Computed values

At the r2SCAN+SOC level, Sn at the Al position in AlGaNiRu [Pmmm, #47] (site fraction 1/8) shows a mean density of states in a window of roughly ±0.4 eV centred on EF of 0.345 states/eV per atom.
At the DFT (r2SCAN) level, CdZnO2 [I-42d] shows an a of 4.870 Å and a c-axis lattice parameter of 9.326 Å.
According to DFT (r2SCAN), the MoNbP3Ta (0 1 0) surface [Amm2, #38] (film thickness 8.1 Å) (remark: doubtful: the cells may differ in a second way, such as a distortion that only some of them made, so their differences needn't come from the stated change) has a WF of 4.32 eV.
At the hybrid DFT (HSE06) level, Cl at the Te position (site 2 of 2) in In3LaTe6Y2 [C2/m, #12] (site fraction 1/18) shows a theoretical maximum gap around the Fermi energy of 0.696 eV and a theoretical E_gap (HOMO-LUMO) of 0.000 eV.
According to r2SCAN+SOC, neutral N at an interstitial site in InTe8Zr4 [R-3m, #166] (26-atom cell, chemical potentials of the pure elements) (remark: doubtful: it includes the strain energy of another functional's geometry) has a formation energy E_f of -0.16 eV.
At the HSE03 level, the Pb4S4SnTe (11-20) surface [R3m, #160] (film thickness 6.3 Å) shows an E_vac − E_VBM of 4.70 eV.
At the DFT-PBEsol level, As3La6Se2Te [P-1, #2] shows a mean density of states in a window of roughly ±0.4 eV centred on EF of 0.413 states/eV per atom.
At the r2SCAN+rVV10 level, Mn at the Zn position in Cu6O8Zn [Fm-3m, #225] (site fraction 1/4) shows a spin polarization ratio near the Fermi energy of 0.68 % and a largest on-site spin moment of 3.869 μ_B.
According to HISS, the Br2Cl4PtTl2 (1 0 1) surface [I4/mmm, #139] (film thickness 17.1 Å) has a theoretical direct gap Eg,dir of 3.292 eV.
At the hybrid DFT (HSE06) level, the Al6La2Zn3 (10-10) surface [P-62m, #189] (film thickness 6.7 Å) (remark: doubtful: it includes the strain energy of another functional's geometry) shows a surface formation energy of 1.26 J/m^2.
At the r2SCAN+D3(BJ) level, Br2Sb2SeTe [Pm, #6] shows a bulk modulus of 23 GPa.
At the DFT (r2SCAN) level, Ta at the Ni position in hexagonal Ni3Sn (site fraction 1/18) shows a mean density of states in a window of roughly ±0.4 eV centred on EF of 0.720 states/eV per atom.